First-principles data

DFT (r2SCAN) run on ScAgZrSe4 (scandium silver zirconium selenide) (Imma), neutral Zr vacancy defect, pure-element reservoirs, 28-atom supercell finished: defect formation energy = 7.66 eV
SCAN+rVV10 run on Tl2Cr2PbO8 (thallium chromium lead oxide) (R-3m), neutral Cr antisite on the Tl site, pure-element reservoirs, 26-atom supercell (remark: doubtful: it includes the strain energy of another functional's geometry) finished: defect formation energy = 0.52 eV